Calculated properties

Calculations on the aqueous reaction with reactants Si(OH)(NH2)2(OSiH3) and H2O2 and products Si(OH)(NH2)2(OOH) and SiH3(OH) (non-ionized species at 1 mol·L⁻¹ in pure water, solvent not modeled explicitly) with ωB97M-V/C-PCM//B3LYP-D4 (remark: checked against only a few measurements) yield a change in Gibbs energy on reaction at 25 °C of 25.0 kJ mol⁻¹.
Calculations on the aqueous reaction CH3C(O)OOH + H16GeOSi9 (SMILES [OH][Ge]12[SiH2][SiH]3[SiH2][SiH]([SiH2][SiH]([SiH2]3)[SiH2]1)[SiH2]2) → CH3COOH + H16GeO2Si9 (SMILES [OH][Ge]12[O][SiH2][SiH]3[SiH2][SiH]([SiH2][SiH]([SiH2]3)[SiH2]1)[SiH2]2) (non-ionized species at 1 mol·L⁻¹ in pure water, solvent not modeled explicitly) with r2SCAN-D4/SMD//B3LYP-D4 (remark: checked against only a few measurements) yield a change in Gibbs energy on reaction at 25 °C of -407.9 kJ mol⁻¹.
Calculations on the aqueous reaction H2O + Cd(OH)(SH)(H2O)2 → H2S + Cd(OH)2(H2O)2 (undissociated molecules at 1 mol/L in pure water, no explicit solvent) with ωB97M-V/SMD//B3LYP-D4 (remark: checked against only a few measurements) yield a change in Gibbs energy on reaction at 25 °C of 68.5 kJ mol⁻¹ and an electronic energy change of the reaction of 89.6 kJ mol⁻¹.
With DLPNO-CCSD(T)/CBS//B3LYP-D4 plus ωB97M-V/SMD solvation, we obtain for the aqueous reaction with reactants HBr and AlCl2(NH2)(H2O) and products NH3 and AlBrCl2(H2O) (non-ionized species at 1 mol·L⁻¹ in pure water, solvent not modeled explicitly) (remark: checked against only a few measurements) a change in Gibbs energy on reaction at 25 °C of 6.5 kJ mol⁻¹.
With DLPNO-CCSD(T)/CBS//B3LYP-D4 plus ωB97M-V/SMD solvation, we obtain for the reaction SiF3(SiH(SiH3)2) + H2O2 ⟶ SiF3(OSiH(SiH3)2) + H2O (aqueous) (non-ionized species at 1 mol·L⁻¹ in pure water, solvent not modeled explicitly) (remark: checked against only a few measurements) a change in Gibbs energy on reaction at 25 °C of -523.6 kJ mol⁻¹.
With DLPNO-CCSD(T)/CBS//B3LYP-D4 plus ωB97M-V/SMD solvation, we obtain for the aqueous reaction with reactants H2O and Si(OH)3(SiF3) and products SiH(OH)3 and SiF3(OH) (non-ionized species at 1 mol·L⁻¹ in pure water, solvent not modeled explicitly) (remark: checked against only a few measurements) a change in Gibbs energy on reaction at 25 °C of -136.4 kJ mol⁻¹.
With DLPNO-CCSD(T)/CBS//B3LYP-D4 plus ωB97M-V/SMD solvation, we obtain for the aqueous reaction H2O2 + Si(OH)3(OGe(OH)3) → Si(OH)3(OOH) + Ge(OH)4 (undissociated molecules at 1 mol/L in pure water, no explicit solvent) (remark: checked against only a few measurements) a change in Gibbs energy on reaction at 25 °C of 18.5 kJ mol⁻¹.
With LC-ωPBE-D3(BJ)/SMD//B3LYP-D4, we obtain for the aqueous reaction with reactants CH3C(O)OOH and Si(OH)3(SiH2SiH3) and products CH3COOH and Si(OH)3(OSiH2SiH3) (non-ionized species at 1 mol·L⁻¹ in pure water, solvent not modeled explicitly) (remark: checked against only a few measurements) a change in Gibbs energy on reaction at 25 °C of -527.5 kJ mol⁻¹.
With DLPNO-CCSD(T)/CBS//B3LYP-D4 plus ωB97M-V/SMD solvation, we obtain for the aqueous reaction H4F2N2Si2 (SMILES F[Si]1(F)N[SiH2]N1) + H2O → SiF2(OH)(NHSiH2NH2) (non-ionized species at 1 mol·L⁻¹ in pure water, solvent not modeled explicitly) (remark: checked against only a few measurements) a change in Gibbs energy on reaction at 25 °C of -97.1 kJ mol⁻¹.
With ωB97M-V/C-PCM//B3LYP-D4, we obtain for the aqueous reaction with reactants S(O)2(OH)(OOH) and GeH(OH)(GeH3)2 and products H2SO4 and GeH(OH)(GeH3)(OGeH3) (non-ionized species at 1 mol·L⁻¹ in pure water, solvent not modeled explicitly) (remark: checked against only a few measurements) a change in Gibbs energy on reaction at 25 °C of -383.4 kJ mol⁻¹.
Calculations on the aqueous reaction with reactants NH2OH and SiH(OH)2(SiH3) and products Si(OH)2(ONH2)(SiH3) and H2 (non-ionized species at 1 mol·L⁻¹ in pure water, solvent not modeled explicitly) with LC-ωPBE-D3(BJ)/SMD//B3LYP-D4 (remark: checked against only a few measurements) yield a change in Gibbs energy on reaction at 25 °C of -73.9 kJ mol⁻¹.
Calculations on the aqueous reaction HF + Sc(OH)2(NHScF2(H2O))(H2O) → Sc(OH)2(NH2)(H2O) + ScF3(H2O) (undissociated molecules at 1 mol/L in pure water, no explicit solvent) with ωB97M-V/C-PCM//B3LYP-D4 (remark: checked against only a few measurements) yield a change in Gibbs energy on reaction at 25 °C of -104.9 kJ mol⁻¹.
Calculations on the aqueous reaction H2O + Hf(OH)(OSiH3)3 → SiH3(OH) + Hf(OH)2(OSiH3)2 (undissociated molecules at 1 mol/L in pure water, no explicit solvent) with ωB97M-V/C-PCM//B3LYP-D4 (remark: checked against only a few measurements) yield a change in Gibbs energy on reaction at 25 °C of 15.4 kJ mol⁻¹.
Calculations on the aqueous reaction with reactants HF and SiF2(OH)(GeH3) and products SiF3(OH) and GeH4 (non-ionized species at 1 mol·L⁻¹ in pure water, solvent not modeled explicitly) with PBE0-D3(BJ)/SMD//B3LYP-D4 (remark: checked against only a few measurements; the continuum hydrates HF too weakly) yield a change in Gibbs energy on reaction at 25 °C of -114.1 kJ mol⁻¹.
Calculations on the aqueous reaction H3PO4 + Sc(OH)2(NHScF(OH)(H2O))(H2O) → ScF(OH)(OP(O)(OH)2)(H2O) + Sc(OH)2(NH2)(H2O) (non-ionized species at 1 mol·L⁻¹ in pure water, solvent not modeled explicitly) with DLPNO-CCSD(T)/CBS//B3LYP-D4 plus ωB97M-V/SMD solvation (remark: checked against only a few measurements) yield a change in Gibbs energy on reaction at 25 °C of -101.3 kJ mol⁻¹.
Calculations on the aqueous reaction with reactants HF and SiF3(SbH2) and products SiF4 and SbH3 (non-ionized species at 1 mol·L⁻¹ in pure water, solvent not modeled explicitly) with ωB97M-V/C-PCM//B3LYP-D4 (remark: checked against only a few measurements) yield a change in Gibbs energy on reaction at 25 °C of -104.3 kJ mol⁻¹.